{"formula": "ordered Sn₀.₂₅Si₀.₇₅O₂", "sg": "Immm, No. 71", "case": "-0.75% uniaxial deformation along [100]", "xc": "MACE-MPA-0 (machine-learned potential)", "energy relative to the unstrained cell [meV/atom]": 0.765, "uniaxial stress, positive in tension [GPa]": -3.575}
{"formula": "CaMgMo2N6", "sg": "P1", "case": "-2% biaxial strain in the (010) plane", "xc": "DFT (r2SCAN)", "volume [Å³/atom]": 14}
{"formula": "C₂₆H₁₈Se₂", "sg": "P1̄, No. 2", "case": "pressurized to 2 GPa", "xc": "rVV10", "remark": "doubtful: the cell isn't fully relaxed", "calculated band gap [eV]": 1.7}
{"formula": "CuK₂C₂O₆", "sg": "Fdd2, No. 43", "case": "pressurized to 9 GPa", "xc": "HISS", "net moment [μB/atom]": 0.1}